With PBE, we obtain for ordered Sc<sub>0.5</sub>Ga<sub>0.5</sub>N in R-3m an average volume per atom of 11 Å³/atom.